{"formula": "Ba₅Mg", "sg": "C2/m", "xc": "HISS", "remark": "without LO-TO splitting", "highest zone-center phonon [cm-1]": 152}
{"formula": "MnRu₂", "sg": "P3̄m1", "xc": "PBEsol", "remark": "not the ground state; without LO-TO splitting", "highest zone-center phonon [cm-1]": 253}
{"formula": "Fe₃Mn₂NiPt₂", "sg": "Pmm2", "xc": "SevenNet-0 (machine-learned potential)", "remark": "not the ground state; doubtful: it relaxed to a cell whose proportions differ from the given one's by over 8%; without LO-TO splitting", "highest zone-center phonon [cm-1]": 244}
{"formula": "Al₆MoO₁₂", "sg": "R3̄", "xc": "PBEsol", "remark": "without LO-TO splitting", "highest zone-center phonon [cm-1]": 846}
{"formula": "COTe", "sg": "R3m", "xc": "PET-OMat-S+D3(BJ) (machine-learned potential)", "remark": "without LO-TO splitting", "highest zone-center phonon [cm-1]": 1949}
{"formula": "Ir₃MoSc₄", "sg": "I4/mmm", "xc": "r2SCAN", "remark": "doubtful; without LO-TO splitting", "highest zone-center phonon [cm-1]": 324}
{"formula": "SnPo", "sg": "F-43m", "xc": "HSE06", "remark": "without LO-TO splitting", "highest zone-center phonon [cm-1]": 99}
{"formula": "Hg₂SnTe₄Zn", "sg": "R3m", "xc": "PET-MAD-S 1.6 (machine-learned potential)", "remark": "without LO-TO splitting", "highest zone-center phonon [cm-1]": 158}
{"formula": "ordered InSn₀.₅Ge₀.₅Se₂", "sg": "P2/m", "xc": "PET-OMat-S (machine-learned potential)", "remark": "without LO-TO splitting", "highest zone-center phonon [cm-1]": 139}
{"formula": "FePd₄Pt₄", "sg": "C2/m", "xc": "PBEsol", "remark": "without LO-TO splitting", "highest zone-center phonon [cm-1]": 213}
{"formula": "I₅In₄Na", "sg": "R3̄m", "xc": "PBEsol", "remark": "without LO-TO splitting", "highest zone-center phonon [cm-1]": 141}
{"formula": "CCl₃F₃Si", "sg": "C2/m", "xc": "HSE06+D3", "remark": "without LO-TO splitting", "highest zone-center phonon [cm-1]": 1217}